Simulation summary

| Formula | System | Theory | Average Bader charge of Al [e] | Average Bader charge of Sc [e] | Average Bader charge of Si [e] | Average Bader charge of N [e] |
|---|---|---|---|---|---|---|
| rock salt Al0.75Sc0.25N with Si on 12.5% of the cation sites and compensating vacancies on 4.17% of the cation sites | stress-free, one quasi-random Al28Sc12Si6N48 cell | r2SCAN+rVV10 | 2.53 | 1.90 | 3.10 | -2.34 |